Calculated properties

Formula & Symmetry & Theory & Remark & Formation energy [eV atom⁻¹] \\
\hline
InO₃Y & Pnma & SevenNet-0 (machine-learned potential) & - & -2.55 \\
CdTe₃Zn₂ & P31m & OFR2 & doubtful: it includes the strain energy of another functional's geometry & -0.47 \\
Ba4SbI4Cl & Immm & r2SCAN & - & -2.11 \\
Cd₇Sn & Fm3̄m & MACE-MPA-0 (machine-learned potential) & - & 0.03 \\
BeMg₃SSeTe₂ & Cm & r2SCAN & - & -1.02 \\
NbO₇Y₃ & Cmcm & PBEsol & - & -3.41 \\
Pt₅ScSi & P4/mmm & PBEsol & - & -0.97 \\
AlBO₄Zn & I4̄ & SevenNet-0 (machine-learned potential) & - & -2.40 \\
Sn7STe6 & R-3m & optB88-vdW & doubtful: it includes the strain energy of another functional's geometry & -0.37 \\
wolframite-type NbO₄Sc & P2/c & LAK & doubtful: it includes the strain energy of another functional's geometry & -3.47 \\
B₂CuTi₂ & Cmmm & TM & doubtful: it includes the strain energy of another functional's geometry & -0.72 \\
SrSn2S3 & P-3m1 & SCAN & doubtful: it includes the strain energy of another functional's geometry & -1.05 \\
As₄Ge₃ & Fd3̄m & r2SCAN+SOC & - & 0.26 \\
AlNaP₂S₃Se₃ & P1 & LDA & - & -0.61 \\
Zn4S2SeTe & R3m & vdW-DF3-opt2 & - & -0.67 \\
AlKS₂ & C2/c & PET-OMAD-S (machine-learned potential) & - & -1.29 \\
Ca₂CoNi₂ & C2/m & LDA & not the ground state; doubtful: it includes the strain energy of another functional's geometry & -0.07 \\
NbO₄Ru & Cmmm & PBEsol & - & -1.87 \\
ordered LuTe₀.₅S₀.₅ & R3m & PET-MAD-S 1.6 (machine-learned potential) & - & -1.74 \\
Al₂GaInN₆Sc₂ & Pm & r2SCAN+D3(BJ)-ATM & - & -1.17 \\
AsPd₅Sn & P4/mmm & rVV10 & - & -0.39 \\
Al₅Si & Cmmm & PBEsol & - & 0.05 \\
NaK4NBr2 & R-3m & MACE-MPA-0 (machine-learned potential) & doubtful: it relaxed to a cell whose proportions differ from the given one's by over 8% & -0.64 \\
Al₃AsInP₃ & R3m & PBEsol & - & -0.43 \\
ordered Ga₀.₅Al₀.₅Sb & P2₁/m & LDA & - & -0.02 \\
CsNaGe2H6 & Pm & r2SCAN+D3(BJ) & doubtful: it includes the strain energy of another functional's geometry & -0.13 \\
Ca₂O₄Pd & Cmmm & MACE-MPA-0 (machine-learned potential) & - & -2.10 \\
AgCu₂PSe₄ & I4̄2m & HSE06 & doubtful: it includes the strain energy of another functional's geometry & -0.25 \\
As₂CaLaPd₂ & P3̄m1 & optB88-vdW & - & -1.13 \\
Ag₃AuCs₆I₂ & I4mm & MACE-MPA-0+D3(BJ) (machine-learned potential) & - & -0.57 \\
K₃S₄Ta & I4̄3m & PBEsol & - & -1.24 \\
ScSi₂Ti₂ & P4/mbm & LDA & - & -0.77 \\